Calculated properties

ωB97M-V without VV10//ωB97X-D3(BJ) run on gaseous MoCp(OH), name: (cyclopentadienyl)(hydroxo)molybdenum finished: dipole moment = 0.10 D
PBE0-D3(BJ) run on gaseous Rh(Me-amd)(CO)2, Me-amd: N,N'-dimethylacetamidinato finished: dipole moment = 3.95 D, HOMO energy = -5.96 eV, theoretical HOMO-LUMO gap = 4.67 eV, zero-point energy = 390.3 kJ/mol, standard entropy at 298 K = 491 J/(mol K), harmonic wavenumber of the strongest infrared band = 2095 cm-1
ωB97X-D3(BJ) run on gaseous SiH3SiH2I finished: dipole moment = 1.35 D
ωB97M-V without VV10//ωB97X-D3(BJ) run on gaseous SbO(OH)2, name: dihydroxooxoantimony finished: dipole moment = 1.40 D
rev-vdW-DF2 run on gaseous Ga2(mmp)2(Me)4, from the crystal with space group P21/c, 2 formula units per primitive cell, hypothetical packing copied from the In analogue finished: dipole moment = 0.00 D, lowest harmonic wavenumber = 30 cm-1, mean Ga-O bond length = 2.001 Å, mean Ga-C bond length = 1.974 Å
ωB97X-D3(BJ) run on gaseous triplet CuHClI (remark: a species has a lower, rearranged form; a species is a high-lying triplet, not what would really form) finished: dipole moment = 1.61 D
PBE0-D3(BJ) run on gaseous CH3C(CH2)NCCH2 finished: dipole moment = 1.53 D, HOMO energy = -6.74 eV, theoretical HOMO-LUMO gap = 5.79 eV, zero-point energy = 277.2 kJ/mol, standard entropy at 298 K = 334 J/(mol K)
ωB97X-D3(BJ) run on gaseous RuH(dmbd)(OH)(CO)2, dmbd: 2,3-dimethylbutadiene (remark: a species has a lower, rearranged form) finished: dipole moment = 4.43 D
ωB97X-D3(BJ) run on gaseous WO(SiCl3)Cl3 finished: dipole moment = 0.99 D
ωB97X-D3(BJ) run on gaseous MoO(OH)ClF2 finished: dipole moment = 2.76 D
scalar-relativistic r2SCAN run on single gas-phase pair of neutral Kr and Au atoms, lowest-lying state found, taken as positive with the positive pole at Au finished: dipole moment (0.35 Å apart) = -2.56 D, dipole moment (0.4 Å apart) = -3.02 D, dipole moment (0.45 Å apart) = -1.05 D, dipole moment (0.5 Å apart) = 2.71 D, dipole moment (0.6 Å apart) = 0.18 D, dipole moment (0.7 Å apart) = -1.76 D
scalar-relativistic r2SCAN run on an isolated pair of neutral Sr and Tl atoms, lowest electronic state found, positive if the Tl end is positive finished: dipole moment (0.35 Å apart) = -1.60 D, dipole moment (0.4 Å apart) = -3.34 D, dipole moment (0.45 Å apart) = -1.09 D, dipole moment (0.5 Å apart) = -1.55 D, dipole moment (0.6 Å apart) = -2.02 D, dipole moment (0.7 Å apart) = -6.45 D
PBE0-D3(BJ) run on gaseous MnBr finished: dipole moment = 2.91 D, HOMO energy = -5.81 eV, theoretical HOMO-LUMO gap = 3.27 eV, zero-point energy = 1.7 kJ/mol, standard entropy at 298 K = 265 J/(mol K), harmonic wavenumber of the strongest infrared band = 284 cm-1
scalar-relativistic r2SCAN run on an isolated pair of neutral Ne and Sb atoms, lowest electronic state found, positive if the Sb end is positive finished: dipole moment (3 Å apart) = -0.34 D, dipole moment (3.25 Å apart) = -0.19 D
ωB97X-D3(BJ) run on gaseous PtH(CH3)2(NH2)(CO) (remark: a species has a lower, rearranged form) finished: dipole moment = 1.15 D
ωB97X-D3(BJ) run on gaseous Ta(N(CH3)2)Br4 finished: dipole moment = 4.64 D
ωB97M-V without VV10//ωB97X-D3(BJ) run on gaseous ZnMe(SMe), name: (methanethiolato)(methyl)zinc finished: dipole moment = 1.72 D
ωB97M-V without VV10//ωB97X-D3(BJ) run on gaseous Sn(NH2)3, name: triamidotin finished: dipole moment = 2.19 D
scalar-relativistic r2SCAN run on single gas-phase pair of neutral N and Y atoms, lowest-lying state found, taken as positive with the positive pole at Y finished: dipole moment (0.45 Å apart) = 0.47 D, dipole moment (0.5 Å apart) = 0.39 D, dipole moment (0.6 Å apart) = 0.03 D, dipole moment (0.7 Å apart) = 0.06 D, dipole moment (0.8 Å apart) = 0.96 D, dipole moment (0.9 Å apart) = 1.91 D
ωB97M-V without VV10//ωB97X-D3(BJ) run on gaseous TaF4(SMe), name: tetrafluoro(methanethiolato)tantalum finished: dipole moment = 2.30 D
PBE0-D3(BJ) run on gaseous SiCl4(NH2Me) finished: dipole moment = 6.25 D, HOMO energy = -8.17 eV, theoretical HOMO-LUMO gap = 7.32 eV, zero-point energy = 199.7 kJ/mol, standard entropy at 298 K = 416 J/(mol K), harmonic wavenumber of the strongest infrared band = 494 cm-1
PBE0-D3(BJ) run on gaseous SiI3OC(CH3)(CHC(CH3)(O)) finished: dipole moment = 8.38 D, HOMO energy = -6.39 eV, theoretical HOMO-LUMO gap = 3.56 eV, zero-point energy = 307.4 kJ/mol, standard entropy at 298 K = 533 J/(mol K)
PBE0-D3(BJ) run on gaseous ReO3Cl finished: dipole moment = 1.81 D, HOMO energy = -10.10 eV, theoretical HOMO-LUMO gap = 6.74 eV, zero-point energy = 29.9 kJ/mol, standard entropy at 298 K = 321 J/(mol K), harmonic wavenumber of the strongest infrared band = 1031 cm-1
scalar-relativistic r2SCAN run on an isolated pair of neutral Cr and Cs atoms, lowest electronic state found, positive if the Cs end is positive finished: dipole moment (0.7 Å apart) = -0.87 D, dipole moment (0.8 Å apart) = 1.14 D, dipole moment (0.9 Å apart) = 1.49 D, dipole moment (1 Å apart) = 1.32 D, dipole moment (1.1 Å apart) = 1.50 D, dipole moment (1.2 Å apart) = 0.29 D